As substituting for Si at the Σ9 (221)[1-10] symmetric tilt grain boundary in fluorite CoSi2, one impurity atom per 1.27 nm² by DFT-PBEsol (remark: not checked against measurements) -> min E_seg vs. substitutional solute in bulk CoSi2 (E_seg < 0: segregation favored) -0.27 eV